Computed values

r²SCAN+rVV10 predicts that (001)-oriented polar orthorhombic Hf0.5Zr0.5O2 (space group Pca2_1) between short-circuited (111)-oriented nickel electrodes (8-cation-layer film, cation-ordered, fcc Ni electrodes strained to the film's lattice, monodomain, sharp interfaces, polarization referenced to the cubic fluorite phase) (remark: not checked against measurements) has a zero-field out-of-plane polarisation of the structure at the film centre, referenced to the cubic fluorite phase of 60.8 μC/cm2, an electric flux density D at mid-thickness of the film of 62.7 μC/cm2, a strain normal to the interface at the film's mid-thickness, taking bulk with the same in-plane lattice as zero of -0.4 % and a bulk ⟨Δz⟩ (mean out-of-plane polar cation–anion offset) of 0.29 angstrom. r²SCAN+rVV10 gives a shorted capacitor of polar (Pca21) Hf0.5Zr0.5O2 (001) between RuAl(110) electrodes (8 cation planes thick, ordered alloy, CsCl-type RuAl strained to fit the film, abrupt single-domain model, polarization counted from cubic fluorite, with 1 O removed for each outermost cation at its top interface, polarized away from the top interface) (remark: not checked against measurements) a zero-field out-of-plane polarisation of the structure at the film centre, referenced to the cubic fluorite phase of 56.6 μC/cm2, an electric flux density D at mid-thickness of the film of 57.3 μC/cm2, a strain normal to the interface at the film's mid-thickness, taking bulk with the same in-plane lattice as zero of -0.2 % and a bulk ⟨Δz⟩ (mean out-of-plane polar cation–anion offset) of 0.29 angstrom. r²SCAN+rVV10 predicts that ferroelectric t-BaTiO3(001) (P4mm) between (001)-oriented vanadium plates with no voltage across them (17 cation planes thick, ending in BaO, bcc V strained to fit the film, started as one domain, polarity named as it started) (remark: not checked against measurements; the electrode is strained by up to 5.9%; the film split into two opposed domains, so its polarization and field are only means; carriers spilled into the film in r2SCAN+rVV10, so barriers and fields reflect a pinned band edge, not the interface) has an OOP polarization at E = 0 for the atomic configuration at the center of the film of 5.6 μC/cm2. r²SCAN+rVV10 gives a w-AlN(0001) capacitor (Pt(111) electrodes, shorted, V = 0) (8 cation planes thick, fcc Pt strained to fit the film, abrupt single-domain model, with 1/3 N removed for each outermost cation at its top interface, polarized away from the top interface) (remark: not checked against measurements; an electrode reconstructed) an out-of-plane zero-field polarization of the structure at the film center, relative to the layered hexagonal phase of 136.6 μC/cm2, an electric flux density D at mid-thickness of the film of 137.8 μC/cm2 and a strain normal to the interface at the film's mid-thickness, taking bulk with the same in-plane lattice as zero of 0.2 %. r²SCAN+rVV10 predicts that a short-circuited Zr(0001)/wurtzite Ga0.67Sc0.33N(0001)/Zr(0001) capacitor (8 cation layers thick, ordered alloy with zigzag minority-cation chains, hcp Zr strained to match the film, single domain) (remark: not checked against measurements; an interface reacted) has an out-of-plane zero-field polarization of the structure at the film center, relative to the layered hexagonal phase of 117.9 μC/cm2 and a strain normal to the interface at the film's mid-thickness, taking bulk with the same in-plane lattice as zero of 0.3 %.